Simulation summary

| Compound | Symmetry | System | Functional | Result |
|---|---|---|---|---|
| NaF3 | R-3m | (11-20) surface, 3.7 Å film | hybrid DFT (HSE06) | ionization potential 10.09 eV |
| tetragonal Ti2Au (001) | I4/mmm, no. 139 | slab thickness = 5.6 Å | vdW-DF-cx | E_vac − E_F 4.16 eV |